First-principles data

Pb5S3Se2 in C2/m, monoclinic, neutral vacancy on the S sublattice (VS) (site 1 of 2), relative to the pure elements, supercell of 30 atoms
functional: SCAN
remark: doubtful: it includes the strain energy of another functional's geometry
formation energy: 2.37 eV

InGaS2, sheet
functional: RPBE
ionization potential: 6.31 eV

InAlN2 in P3m1, (11-20) surface, 5.0 Å film
functional: PBE
surface energy: 1.48 J/m2

lithium hydrosulfide in Pmc2_1, orthorhombic, neutral vacancy on the H sublattice (VH) (site 2 of 2), cell size N_atoms = 24
functional: PBEsol
net spin moment of the cell: 1 μB
largest spin moment on one atom: 0.166 μB